DFT results

LaAlSc2O6 (space group P-3m1) was studied in r2SCAN, where its hole effective mass (harmonic mean over directions) equals 1.273 mₑ.

In5BN6 (space group P31m) was studied in LDA (remark: doubtful: the gap is so narrow that the bands may be inverted), where its hole effective mass (harmonic mean over directions) equals 0.134 mₑ.

Within MS2, MgCdZn2O4 (space group Amm2) (+2.4% biaxial strain parallel to (001)) is found to have a hole effective mass (harmonic mean over directions) of 0.497 mₑ.

When SiC (alpha, wurtzite, P63mc) is measured, the hole mass is 1 m_e (300 K). 21R-silicon carbide (space group R3m) was studied in WC, where its hole effective mass (harmonic mean over directions) equals 0.634 mₑ.

Pb5S4Se (space group C2/m) was studied in PBE (remark: doubtful), where its hole effective mass (harmonic mean over directions) equals 0.146 mₑ.

calcite-type strontium carbonate was studied in PBEsol, where its hole effective mass (harmonic mean over directions) equals 2.460 mₑ.

Within GLLB-SC, SnSi4Ge5 (space group I-4) (+1.6% uniaxial strain parallel to [001]) is found to have a hole effective mass (harmonic mean over directions) of 0.141 mₑ.

Sr2PbTiO6 (space group P4mm) (+1% uniaxial strain along [100], other dimensions held) was studied in PBE, where its hole effective mass (harmonic mean over directions) equals 1.561 mₑ.

KLaSnTiO6 (space group F-43m) was studied in PBEsol (remark: doubtful), where its hole effective mass (harmonic mean over directions) equals 1.200 mₑ.

Within optB88-vdW, scandium tantalate (space group P21/c) (-1.2% biaxial strain parallel to (001)) (remark: doubtful) is found to have a hole effective mass (harmonic mean over directions) of 2.118 mₑ.

Within PBE, LaSO (space group Cmce) (+1.5% uniaxial strain parallel to [100]) (remark: doubtful) is found to have a hole effective mass (harmonic mean over directions) of 0.850 mₑ.

Cd2HgZnS4 (space group P3m1) (+1.6% biaxial strain parallel to (0001)) was studied in r2SCAN, where its hole effective mass (harmonic mean over directions) equals 0.335 mₑ, its E(ε) − E(0) equals 3.366 meV per atom and its mean in-plane stress σ∥ (positive = tensile) equals 1.493 GPa.